DFT results

HSE06+D3(BJ) gives gamma′-GaSe (R-3m) (remark: doubtful: it includes the strain energy of another functional's geometry) an energy of formation of -0.66 eV/atom. Experimentally, GaSe (phase not stated) has a formation enthalpy of -0.8354 eV/atom.